Calculated properties

At the PBEsol level, Zn₃Sc₂O₆ [#160] shows a Debye temperature from elastic constants of 479.1 K. According to MACE-MPA-0 (machine-learned potential), Mg₄La₂AlInO₂ [#139] (remark: without LO-TO splitting) has a highest Γ-point phonon frequency of 331 1/cm. According to PBEsol, Pb₄CdS₃Se₂ [#107] (+2.25% biaxial strain in the (110) plane) has a total energy per atom referenced to zero strain of 10.73 meV per atom and an average of the two in-plane principal stresses (tension taken as positive) of 2.734 GPa. According to PBEsol, copper aluminum telluride [#160] has a DOS near E_F (about ±0.2 eV) of 0.095 states/eV per atom. At the r2SCAN level, Ti3Sn [I4/mmm] shows an intrinsic resistivity at 300 K of 57.0 μΩ cm. According to PBEsol, KRbAuBr₃I [#6] has a formation enthalpy of -1.15 eV per atom. At the PBEsol level, VNi₅ [#65] shows a DOS near E_F (about ±0.2 eV) of 1.095 states/eV per atom, a Hill-averaged shear modulus G_H of 106.7 GPa, an E_VRH of 278.6 GPa, a Poisson's ratio from the Hill-averaged bulk and shear moduli of 0.305, a longitudinal sound speed in the polycrystalline material of 6.510 km s⁻¹ and a polycrystalline transverse sound velocity of 3.449 km s⁻¹. According to HSE06, SnHgS₂ [#164] (remark: doubtful: it relaxed to a cell whose proportions differ from the given one's by over 8%) has a cell volume per atom of 28.9 A^3/atom. According to SevenNet-l3i5 (machine-learned potential), SrMg₂Rh [#160] has a C44 of 12.50 GPa, a Poisson's ratio from the Hill-averaged bulk and shear moduli of 0.292, a longitudinal sound speed in the polycrystalline material of 4.030 km s⁻¹, a polycrystalline transverse sound velocity of 2.183 km s⁻¹ and a Debye temperature from elastic constants of 242.7 K. When MgO (Fm-3m) is measured, the band gap is 7.7 eV (rock salt). According to DD-r2SCANH, B1 magnesia has a calculated band-gap energy of 8.50 eV. According to r2SCAN, ZrAgGa₂ [#123] (at 1.5 GPa) has a cell volume per atom of 17.3 A^3/atom. At the PBEsol level, V₂PdN [#166] shows an intrinsic resistivity at 300 K of 20.7 μΩ cm. According to r2SCAN, PtLiZn [#107] (on the lattice of PtAuZn) has a nearest-neighbor distance averaged over all atoms of 2.627 Å and an average Li-site bond length (12 nearest neighbors) of 2.850 Å. At the r2SCAN level, MgZn3Hg2S5Se [Cm] shows a hole effective mass m_h* harmonically averaged over directions of 0.360 m_e, a frequency of the highest optical mode at Γ in the computed cell of 353.8 1/cm and an energy of mixing ΔE_mix (reference states: MgZn₅S₅Se and MgHg₅S₅Se, both in space group Cm) of 13.10 meV per atom. At the PBEsol level, Ti₂CN [#156] shows a phonon-limited in-plane resistivity ρ_ab at 300 K of 17.57 μΩ cm, a ρ_ph(300 K) along c of 22.59 μΩ cm, an electron-phonon coupling parameter of 0.484 and an average distance an electron travels between collisions at 300 K of 6.411 nm. At the rSCAN level, RhPd [#164] shows a cell volume per atom of 14.5 A^3/atom. According to PBEsol, Ag2HgGeSe2Te2 [Fmm2] has a formation enthalpy of -0.10 eV per atom. At the PBEsol+DMFT level, NbAuLi [Cmme] shows a maximum dynamically screened moment of a d shell in the paramagnetic state of 0.106 μB, a max. d-shell μ_inst of 1.750 μB and a mass enhancement m*/m of 1.085. According to optB86b-vdW, MnFe₂Ni [#166] has a DOS near E_F (about ±0.2 eV) of 1.353 states/eV per atom, an average band velocity magnitude at E_F of 2.122 10⁵ m/s, a spin polarisation in the vicinity of the Fermi level of -18.41 % and a largest local magnetic moment (spin contribution) of 2.670 μB. At the HSE06 level, CoC₂N₂SeS [#8] shows a calculated band-gap energy of 2.34 eV. According to rMS-RPBEl, RbBaSrO₆I [#146] (remark: doubtful: it includes the strain energy of another functional's geometry) has a formation enthalpy of -1.55 eV per atom. According to r2SCAN+rVV10, Sc₅Al₂N₇ [#166] has a m_e* of 0.32 m_e. According to MACE-MPA-0 (machine-learned potential), K₂BaSnI₆ [#146] (+0.8% uniaxial strain along [11-20]) has a cell volume per atom of 50.7 A^3/atom. At the LDA level, ordered Hg₀.₄Zn₀.₆S [#160] shows a Debye temperature from elastic constants of 249.9 K.